Simulation summary

compound  space group  system  functional  lowest zone-centre optic mode frequency (negative when imaginary) [cm⁻¹]
Se  P3121  -  PBE+D3(BJ)  130.0
hexagonal Co2Mo  P63/mmc  -  DFT (PBEsol)  71.89
orthorhombic ordered In0.5Al0.5Sb  Pmn21  +1.5% biaxial strain in the (100) plane, other dimensions held  DFT (PBEsol)  31.23
trigonal CN2Ta6  P312  -  PET-OMAD-S (machine-learned potential)  103.1